Simulation summary

the tin platinum sulfide Sn3PtS8 in R-3m (biaxial ε∥ = +1.6%, (0001) plane) was studied in PET-OMAD-S (machine-learned potential) (remark: without LO-TO splitting), where its highest zone-center phonon frequency equals 328 cm-1.
the scandium gallium aluminum oxide Sc2GaAlO6 in P-6m2 was studied in DFT (PBEsol), where its formation energy equals -3.07 eV/atom.
Within PET-MAD-S 1.6 (machine-learned potential), WMo2N3 in P-3m1 (+1.6% biaxial strain in the (0001) plane, other dimensions held) is found to have an energy relative to the unstrained cell of 10.54 meV/atom and a mean in-plane stress, positive in tension of 10.32 GPa.
In4Ga2PAs5 in C2 (+1.5% biaxial strain in the (001) plane) was studied in DFT (PBEsol), where its lattice constant a equals 5.986 Å, its lattice constant b equals 18.09 Å, its lattice constant c equals 5.803 Å, its density equals 5.309 g/cm³, its mean distance to the nearest neighbour equals 2.534 Å and its shortest distance from As to its first shell of neighbours equals 2.494 Å.
the lutetium gallium aluminum sulfide LuGa2AlS6 in R3 (biaxial ε∥ = +3%, (0001) plane) was studied in DFT (PBEsol), where its hole mass (harmonic mean over directions) equals 0.617 m_e and its mean in-plane stress, positive in tension equals 4.704 GPa.
BaNbO6SrTi in Pmmm was studied in MACE-MPA-0 (machine-learned potential), where its shear modulus (Hill average) equals 86.74 GPa, its Young's modulus (Hill average) equals 220.7 GPa, its Poisson's ratio (Hill average) equals 0.272, its longitudinal speed of sound in a polycrystal equals 6.951 km/s, its transverse speed of sound in a polycrystal equals 3.889 km/s and its elastic Debye temperature equals 543.0 K.
An isolated sheet of manganese iron bromide MnFeBr4 (uniaxially strained in-plane by +2%, normal to a shortest lattice vector) was studied in DFT (LDA) (remark: doubtful: it includes the strain energy of another functional's geometry), where its energy relative to the unstrained cell equals 5.047 meV/atom.
the rubidium lanthanum gold oxide RbLaAu4O8 in I-4 (biaxial ε∥ = -2.4%, (001) plane) was studied in DFT (PBEsol), where its lattice constant a equals 6.132 Å, its lattice constant c equals 10.36 Å, its density equals 9.719 g/cm³, its mean distance to the nearest neighbour equals 2.082 Å, its shortest distance from Au to its first shell of neighbours equals 1.993 Å and its longest distance from Au to its first shell of neighbours equals 2.008 Å.
the strontium calcium hafnium oxide SrCaHf2O6 in I-42m was studied in MACE-MPA-0 (machine-learned potential), where its formation energy equals -3.53 eV/atom.
Mn3Co3Pt2 intermetallic in P4mm was studied in DFT (LDA) (remark: not the ground state), where its density of states within about 0.2 eV of the Fermi level equals 1.183 states/eV per atom, its spin polarisation near the Fermi level equals -28.46 % and its largest spin moment on one atom equals 3.402 μB.
chalcopyrite AgGaSe2 in I-42d was studied in DFT (r2SCAN), where its lowest optical phonon at the zone centre (negative if imaginary) equals 24.81 cm⁻¹.
Within HSE06@PBE, the gallium aluminum arsenide Ga2AlAs3 in P3m1 (biaxial ε∥ = -1.2%, (0001) plane) is found to have a calculated band gap of 1.55 eV.